Calculated properties

La5Co2Te2 (space group Cmcm) by r2SCAN+rVV10 → net magnetization 0.00 μ_B/atom
Li5IrO6 (space group C2/m) by DFT (r2SCAN) → net magnetization 0.17 μ_B/atom
NiAgZn2 (space group P4/mmm) by DFT (r2SCAN) → net magnetization 0.06 μ_B/atom
NaAgPuCl5 (space group C2/c) by r2SCAN+rVV10 → net magnetization 0.62 μ_B/atom